Calculated properties

According to HSE06, YVF6 (Fm-3m) has a highest V on-site moment magnitude within atom-centered spheres of 1.55 μB.
At the r2SCAN level, hexagonal Hf$_{2}$CoAl$_{3}$ (P6$_{3}$/mmc, No. 194) shows a zz component of the Hf electric-field-gradient tensor in its principal axis system of 0.67 ×10²¹ V/m², a hafnium electric field gradient (EFG) asymmetry parameter of 0.00, a magnitude of the Hf quadrupole coupling constant of 54.4 MHz, a highest Hf NQR frequency of 11.7 MHz, a zz component of the Co electric-field-gradient tensor in its principal axis system of 2.67 ×10²¹ V/m² and a cobalt electric field gradient (EFG) asymmetry parameter of 0.00.
According to r2SCAN, tetragonal Sr$_{5}$Sn$_{3}$ (I4/mcm, No. 140) has a shortest Sn–Sn distance of 2.92 Å and a d$_{NN}$(Sr–Sn) of 3.37 Å.
According to r2SCAN, orthorhombic Sc$_{6}$Ru$_{5}$Si (Cmmm, No. 65) has a spectral position of the reflectivity minimum of 460 nm and a reflectivity at the dip of 41 %.